* Cs2NaScH6 (Fm-3m): G0W0@r2SCAN calculated excess of the least direct gap over the band gap by G0W0, before the exciton 0.00 eV